When AuAgBa₂As₂ in P6̄m2 is calculated with GGA-PBEsol (remark: without LO-TO splitting), the highest Γ-point phonon frequency is 171 cm^-1.

We ran PET-OMAD-S (machine-learned potential) on Ga₂In₂BAs₅ in I4̄m2 (+1.5% uniaxial strain parallel to [110]) (remark: without LO-TO splitting) and found that its highest Γ-point phonon frequency is 520 cm^-1.

We ran r²SCAN on VP2 in C2/m (-0.8% uniaxial strain along [001]) (remark: without LO-TO splitting) and found that its highest Γ-point phonon frequency is 451 cm^-1.

We ran r2SCAN+D3(BJ) on VZnBr4 in C2/m (remark: not the ground state; without LO-TO splitting) and found that its highest Γ-point phonon frequency is 245 cm^-1.